Simulation summary

At the PBE+D3(BJ) level, NbSn3S8 (space group P-3m1) shows a formation energy of -0.61 eV/atom.
At the PBE+D3(BJ) level, MoReS4 (space group C2/m) shows a formation energy of -0.73 eV/atom.
According to PBE+D3(BJ), WMo2S4Se2 (space group Cm) has a formation energy of -0.87 eV/atom.
According to DFT-PBE, Sn4Ge3 (tin germanide) (space group No. 12) has a formation energy of 0.19 eV/atom.